{"formula": "Ta2W2S7Te", "sg": "P3m1", "case": "V substituting for W (next to 3 S and 3 Te), 1 in 8", "xc": "r²SCAN+D3(BJ)", "remark": "doubtful: the cells may differ in a second way, such as a distortion that only some of them made, so their differences needn't come from the stated change", "ΔE_sub [eV]": -0.5}
{"formula": "SnGeSi10", "sg": "Pmm2", "case": "Pb substituting for Si (site 8 of 10), 1 in 20", "xc": "DFT-LDA", "remark": "doubtful: it includes the strain energy of another functional's geometry", "ΔE_sub [eV]": 0.9}
{"formula": "LaPdBi2 intermetallic", "sg": "C2/m, #12", "case": "tin atom occupying a bismuth lattice site (4-fold site), 1 in 16", "xc": "r2SCAN meta-GGA", "ΔE_sub [eV]": -0.2}
{"formula": "Ti2Pt3Zn2", "sg": "R-3m", "case": "Al substituting for Zn, 1 in 8", "xc": "PET-MAD-S 1.6 (machine-learned potential)", "ΔE_sub [eV]": -0.6}